First-principles data

With DFT (PBEsol), we obtain for MgInAlSe4 in I-4 (biaxial ε_∥ = +1%, (110) plane) an energy relative to the unstrained cell of 0.985 meV/atom and a mean in-plane stress, positive in tension of 0.589 GPa.

Calculations on body-centered cubic K (biaxial ε_∥ = -1%, (001) plane) with MACE-MPA-0 (machine-learned potential) yield an energy relative to the unstrained cell of 0.163 meV/atom and a mean in-plane stress, positive in tension of -0.031 GPa.